Computed values

With HSE06, we obtain for B8 magnesium telluride a calculated bandgap energy of 1.46 eV. As measured, MgTe (phase not stated) has a band gap of 3.49 eV.

Calculations on Ta3WTi2C6 [P-3m1] (uniaxial strain ∥ [11-20]: -0.5%) with r2SCAN yield a length of lattice vector a of 3.116 Å, a c-axis lattice parameter of 15.25 Å, a density of 11.62 g/cm3, a mean nearest-neighbour distance of 2.190 Å, a shortest bond length from Ti to its first coordination sphere of 2.185 Å and a maximum first-shell Ti–neighbour separation r_max of 2.202 Å.

With r2SCAN, we obtain for PbCdTe2 [P4/mmm] a mean atomic volume of 29.4 Å3/atom.

With SOGGA, we obtain for HgInPTe [R3m] a calculated bandgap energy of 0.00 eV.

With vdW-DF-cx, we obtain for InGe3O6H3 [R3m] (remark: doubtful: it includes the strain energy of another functional's geometry) a formation energy per atom of -0.99 eV/atom.

Calculations on Ag7Zn3 [C2/m] with r2SCAN yield a density of 9.686 g/cm3, a mean nearest-neighbour distance of 2.761 Å, a length of lattice vector a of 9.554 Å, a unit cell dimension b of 2.883 Å, a c-axis lattice parameter of 12.02 Å and a β (conventional cell) of 100.0 deg.

With CHGNet 0.3.0 (machine-learned potential), we obtain for H4MnO2Cl2 [C2/m] (-3% uniaxial strain along [001]) (remark: not the ground state; doubtful: it relaxed to a cell whose proportions differ from the given one's by over 8%) an energy relative to the unstrained structure of 0.631 meV atom⁻¹ and a stress along the uniaxial loading direction (positive for tension) of -0.440 GPa.

Calculations on AlB2-type zirconium boride with WC yield a density of states within about 0.2 eV of the Fermi energy of 0.109 states/eV per atom.

Calculations on Pd2Ga [C2/m] with BEEF-vdW yield a density of states within about 0.2 eV of the Fermi energy of 0.318 states/eV per atom.

Calculations on Pt3Al [Pm-3m] (-1% biaxial strain in the (111) plane) with LAK yield a density of states within about 0.2 eV of the Fermi energy of 0.665 states/eV per atom, a Fermi-surface average of vF of 3.933 10⁵ m/s, an energy relative to the unstrained structure of 3.692 meV atom⁻¹ and an avg. in-plane stress (+ = tension) of -4.011 GPa.

Calculations on Na2H16SO12 [P-1] ((001) biaxial strain, ε = +1.5%) with rVV10 yield an energy relative to the unstrained structure of 0.597 meV atom⁻¹ and an avg. in-plane stress (+ = tension) of 0.712 GPa.

Calculations on ZrTiO4 [P21] (+1.12% shear strain between [010] and [001]) with PET-OMAD-S (machine-learned potential) yield an energy relative to the unstrained structure of 0.303 meV atom⁻¹ and a τ of 0.889 GPa.

Calculations on In2Se3S2 [Cm] with PET-OMAD-S (machine-learned potential) yield a formation energy per atom of -0.34 eV/atom.

With HSE06, we obtain for Y2BiN2 [I4/mmm] a density of states within about 0.2 eV of the Fermi energy of 0.794 states/eV per atom.

Calculations on Mg3Al3Si2TaO14 [P321] with HSE06 yield a calculated min. direct gap of 6.270 eV.

Calculations on MgAl2TiO6 [P-3m1] with rigid-ion Morse (force field) yield a lowest optical phonon frequency at Γ (imaginary shown as negative) of 99.29 cm-1.